Within r2SCAN, B2 Y3 in Immm is found to have a formation energy of -0.2 eV per atom.
Within r²SCAN+rVV10, As2 Mg1 Si7 in I-4m2 is found to have a formation energy of -0.1 eV per atom.
Within r2SCAN, Y2ZnGeO6 in P-1 is found to have a formation energy of -2.9 eV per atom.
Cu2 O3 Si1 in Cmc2_1 was studied in r2SCAN, where its formation energy equals -1.6 eV per atom.
Fe2 Mg2 Se5 in C2/m was studied in r2SCAN, where its formation energy equals -0.8 eV per atom.
Within r2SCAN, ScMgNi5 in P4/nmm is found to have a formation energy of -0.1 eV per atom.
Ge1 Mn1 Nb1 in P-62m was studied in r2SCAN, where its formation energy equals -0.4 eV per atom.
In2 Ni1 O5 in P-1 was studied in r²SCAN+U, where its formation energy equals -1.4 eV per atom.
As5 Mo3 in C2/m was studied in r²SCAN+rVV10, where its formation energy equals -0.2 eV per atom.
Within r²SCAN+rVV10, IrAsO5 in P21212 is found to have a formation energy of -1.0 eV per atom.
Within r2SCAN, Mg2Sc2O5 in P-3 is found to have a formation energy of -3.4 eV per atom.
Within r²SCAN+rVV10, Ga1 In1 Pb2 Te5 in P2_1/c is found to have a formation energy of -0.4 eV per atom.
Within r2SCAN, N2 Ti1 Zr5 in Pmma is found to have a formation energy of -1.0 eV per atom.
copper monoxide (CuO) in C2/c was studied in r²SCAN+U, where its formation energy equals -0.8 eV per atom. When CuO (tenorite, C2/c) is measured, the formation enthalpy is -157.3 kJ/mol (298 K).
Within HSEsol, Hg1 O11 Ta4 in Ima2 is found to have a formation energy of -2.7 eV per atom.
BiNbSbSe6 in P21/m was studied in r²SCAN+rVV10, where its formation energy equals -0.4 eV per atom.